r2SCAN gives Al2Cu3Y (P6/mmm) a ρλ along the worst axis of 12.0 ×10⁻¹⁶ Ω m².
r2SCAN gives Rh2Nb6Ta (C2/m) a ρλ along the worst axis of 13.6 ×10⁻¹⁶ Ω m².
r2SCAN gives AgBa4O (Cmcm) a ρλ along the worst axis of 57.4 ×10⁻¹⁶ Ω m² and a current spin polarization of -13 %.
r2SCAN predicts that Mg3Rh2IrSn3 (P-62m) has a ρλ along the worst axis of 21.0 ×10⁻¹⁶ Ω m².